crystal & symmetry & case & functional & remark & result \\
\hline
Ba3As & R-3m & (11-20) surface, 9.2 Å film & HSE06 & - & N(E) within ~0.2 eV of E$_F$ 0.708 states/eV per atom \\
ZrNbTe4 & C2/m & sheet, 2 layers & rVV10 & - & N(E) within ~0.2 eV of E$_F$ 0.622 states/eV per atom \\
hexagonal Y$_2$TeS & P6$_3$/mmc & - & r2SCAN+SOC & - & N(E) within ~0.2 eV of E$_F$ 0.268 states/eV per atom \\
tetragonal copper iron tin sulphide & I-42m & (100) surface, 8.1 Å film & PBEsol+SOC & not the ground state & N(E) within ~0.2 eV of E$_F$ 0.585 states/eV per atom; highest spin magnetic moment among all atomic sites 2.993 μB; maximum magnitude of the site-projected orbital moment 0.084 μB \\
tetragonal Hf$_3$TaMn$_4$ & P4/mmm & (110) surface, 8.7 Å film & r²SCAN & - & N(E) within ~0.2 eV of E$_F$ 0.792 states/eV per atom; DOS spin polarization near E$_F$ -31.21 %; highest spin magnetic moment among all atomic sites 3.350 μB \\
PdNi$_2$P & - & (010)-oriented film, about 8 Å thick (on the ordered crystal's own axes), with Pt for the outermost Pd & PBEsol & - & N(E) within ~0.2 eV of E$_F$ 0.637 states/eV per atom \\
Ba3Ga2 & C2/c & - & r²SCAN & - & N(E) within ~0.2 eV of E$_F$ 0.548 states/eV per atom \\
tetragonal Np$_2$Pt$_2$In & P4/mbm & (100) surface, 3.8 Å film & r²SCAN & - & N(E) within ~0.2 eV of E$_F$ 0.688 states/eV per atom; DOS spin polarization near E$_F$ 35.66 %; highest spin magnetic moment among all atomic sites 4.026 μB \\
BaScSn & P4/nmm & - & PBEsol & - & N(E) within ~0.2 eV of E$_F$ 1.238 states/eV per atom; Voigt–Reuss–Hill shear modulus 15.34 GPa; Young's modulus E in the Hill approximation 40.29 GPa; C11 66.67 GPa; C12 13.32 GPa; C13 29.93 GPa \\
HfTa4Nb5 & P4/mmm & (101) surface, 6.4 Å film & HISS & - & N(E) within ~0.2 eV of E$_F$ 0.916 states/eV per atom \\
Sc3PtZn3Si2 & P-62m & (10-10) surface, 22.5 Å film & HSE06 & - & N(E) within ~0.2 eV of E$_F$ 0.268 states/eV per atom \\
Au$_8$Sb & - & (110)-oriented film, about 13 Å thick & HISS & - & N(E) within ~0.2 eV of E$_F$ 0.286 states/eV per atom \\
TaMoSi2C4 & P3m1 & (11-20) surface, 7.8 Å film & HSE06 & - & N(E) within ~0.2 eV of E$_F$ 0.135 states/eV per atom \\
orthorhombic Y$_2$IrSi & Amm2 & (010) surface, 10.3 Å film & TASK & - & N(E) within ~0.2 eV of E$_F$ 0.597 states/eV per atom \\
CoIn$_2$ & - & (101)-oriented film, about 8 Å thick & HSE06 & doubtful: the cells may be in different spin or electronic states, so their differences needn't come from the stated change & N(E) within ~0.2 eV of E$_F$ 0.540 states/eV per atom \\
tetragonal SrAu$_2$Al$_2$ & I4/mmm & - & OFR2 & - & N(E) within ~0.2 eV of E$_F$ 0.494 states/eV per atom \\